Simulation summary

DyNbO$_4$ (dysprosium niobate) (I4$_1$/a)
functional: r²SCAN
formation energy: -3.48 eV/atom

Ba$_2$ScInO$_5$ (Ima2)
functional: LDA
formation energy: -2.94 eV/atom